DFT results

GdSi in Pnma, no. 62 by r2SCAN -> Drude plasma energy ħΩ_p 1.87 eV, rms Fermi velocity ⟨v_F²⟩^(1/2) 3.12 ×10⁵ m/s, λ × ρ0 47.4 ×10⁻¹⁶ Ω m², minimum plasma frequency 1.42 eV, maximum Drude plasma frequency 2.36 eV, ρ × λ (best axis) 30.4 ×10⁻¹⁶ Ω m²
Co₂Pd₂Pt₅ in P1̄, no. 2 by r2SCAN -> Drude plasma energy ħΩ_p 4.75 eV, rms Fermi velocity ⟨v_F²⟩^(1/2) 3.95 ×10⁵ m/s, λ × ρ0 10.2 ×10⁻¹⁶ Ω m², minimum plasma frequency 4.00 eV, maximum Drude plasma frequency 5.21 eV, ρ × λ (best axis) 8.62 ×10⁻¹⁶ Ω m²
NbFe₆Al₅ in Immm, no. 71 by r2SCAN -> Drude plasma energy ħΩ_p 2.39 eV, rms Fermi velocity ⟨v_F²⟩^(1/2) 2.34 ×10⁵ m/s, λ × ρ0 21.1 ×10⁻¹⁶ Ω m², minimum plasma frequency 1.23 eV, maximum Drude plasma frequency 3.28 eV, ρ × λ (best axis) 11.3 ×10⁻¹⁶ Ω m²
Mg₃Rh₃Ge in R3̄m, no. 166 by r2SCAN -> Drude plasma energy ħΩ_p 3.76 eV, rms Fermi velocity ⟨v_F²⟩^(1/2) 7.33 ×10⁵ m/s, λ × ρ0 26.8 ×10⁻¹⁶ Ω m², minimum plasma frequency 3.54 eV, maximum Drude plasma frequency 3.87 eV, ρ × λ (best axis) 25.2 ×10⁻¹⁶ Ω m²